Computed values

At the r2SCAN level, a neutral Cu interstitial in Ga3AlP2Sb2 (space group Cm) (32-atom cell) shows a largest shift of a host atom of 0.206 Å.
At the PBEsol level, a neutral O interstitial in α-cristobalite SiO2 (space group P41212) (24-atom cell) shows a largest shift of a host atom of 0.643 Å.
According to PBE, neutral B at an interstitial site (Bᵢ) in RuGe (space group #221) (32-site supercell) has a largest shift of a host atom of 0.429 Å.
According to PBE, neutral H at an interstitial site (Hᵢ) in bcc Au (32-site supercell) has a largest shift of a host atom of 0.079 Å.
At the PBEsol level, the neutral N self-interstitial (Nᵢ) in AlN (biaxial ε_∥ = -0.5% on (0001), 36 atoms/cell) shows a largest shift of a host atom of 0.713 Å.
According to PBEsol, the neutral Cu self-interstitial (Cuᵢ) in 2H delafossite InCuO₂ (32-site supercell) has a largest shift of a host atom of 0.327 Å.
According to PBEsol, a neutral H interstitial in IrO2 (space group P42/mnm) (24-atom cell) has a largest shift of a host atom of 0.302 Å.
According to PBEsol, neutral H at an interstitial site (Hᵢ) in Al₁₂Mo (space group #204) (26-site supercell) has a largest shift of a host atom of 0.021 Å.
At the PBE level, a neutral B interstitial in AlCu (space group P-6m2) (36-atom cell) shows a largest shift of a host atom of 0.408 Å.
At the PBEsol level, neutral H at an interstitial site (Hᵢ) in InTlTe₅ (space group #82) (28-site supercell) shows a largest shift of a host atom of 0.213 Å.
At the PBEsol level, neutral H at an interstitial site (Hᵢ) in O3-RhNaO₂ (space group #166) (28-site supercell) shows a largest shift of a host atom of 0.449 Å.
According to PBE, neutral Li at an interstitial site (Liᵢ) in FeMg₂SrH₈ (space group #164) (36-site supercell) has a largest shift of a host atom of 0.195 Å.